First-principles data

reaction Al(C2H5)3* → Al(C2H5)2* + C2H5* on Al-terminated θ-CuAl2(001) precovered with 2.2 dmap per nm², 1.83 nm² cell, dmap: 1-dimethylamino-2-propoxide; rev-vdW-DF2 (remark: this method missed its lab check on clean surfaces' barriers; the layer rearranges into a higher form than its reference, and a lower one may exist; it binds differently on the clean surface; the clean surface's cell may differ in width); TS energy shift, covered minus clean surface, gas-referenced: 1.01 eV
dissociation step Ni(PF3)4(ad) → Ni(PF3)3(ad) + PF3(ad) on Ni/Si-terminated NiSi(111) precovered with 13.0 × 10¹⁴ Si atoms/cm², 1.54 nm² cell; optB88-vdW//rev-vdW-DF2 (remark: the same calculation in rev-vdW-DF2 missed its lab check on clean surfaces' barriers; the surface itself rearranges; the search may have missed a lower arrangement of the layer; the clean surface was searched harder than the layer; the clean surface's cell may differ in width; it binds differently on the clean surface); TS energy shift, covered minus clean surface, gas-referenced: -0.26 eV
reaction Ru(cymene)(chd)* → Ru(cyclo[CH2CHCHCHCHCH])(cymene)* + H* on Ru(0001) precovered with 5.7 NH per nm², 1.59 nm² cell, chd: 1,3-cyclohexadiene, cymene: p-cymene; rev-vdW-DF2 (remark: this method missed its lab check on clean surfaces' barriers; it binds differently on the clean surface); TS energy shift, covered minus clean surface, gas-referenced: 0.79 eV
SiH4(ads) → SiH3(ads) + H(ads) on CoSi2(111) (Si termination, Si precoverage 16.1 nm⁻²), 1.12 nm² cell; optB88-vdW//rev-vdW-DF2 (remark: the same calculation in rev-vdW-DF2 missed its lab check on clean surfaces' barriers; the clean surface's value is doubtful; it binds differently on the clean surface); TS energy shift, covered minus clean surface, gas-referenced: 0.70 eV